First-principles data

At the HSE06+D3 level, monoclinic strontium calcium bromide (Sr2CaBr6) (C2/m) (uniaxially strained by -0.75% along [001]) shows a longest distance from Ca to its first shell of neighbours of 2.943 Å and a mean transverse strain of 0.159 %.